Task: estimate the CCSD(T)//ωB97X-D3(BJ) result for the reaction TaClBr4(g) + e⁻ → TaBr4⁻(g) + Cl(g) (remark: not checked against measurements).
Answer: 0 K thermochemical limit for the reaction 1.37 eV